| Compound | Space group | Case | Method | Remark | Result |
|---|---|---|---|---|---|
| TlInF3 | I4/mmm | (101) surface, 12.7 Å film | r²SCAN | - | calculated energy gap 0.00 eV |
| tetragonal Ga3S4 | No. 141 | Cd-for-Ga substitution (Cd_Ga) (4-fold site), 1 out of 12 | r²SCAN+D4 | doubtful: it includes the strain energy of another functional's geometry | substitution energy E_sub -0.67 eV |
| Ru2PtAg | R3m | (11-20) surface, 8.1 Å film | r²SCAN+SOC | doubtful: it includes the strain energy of another functional's geometry | specific surface energy 2.22 J m-2 |
| tetragonal Ti2RuAu(110) surface | No. 123 | 4.3-Å-thick slab | HSE | - | calculated energy gap 0.00 eV |